rev-vdW-DF2 run on acac adsorbed on Mo(111), acac: acetylacetonate finished: minimum adsorbate–surface C–Mo distance = 2.31 Å, minimum adsorbate–surface O–Mo distance = 2.12 Å, largest C-C bond length inside the adsorbate = 1.51 Å, d_C–O of the adsorbed species = 1.41 Å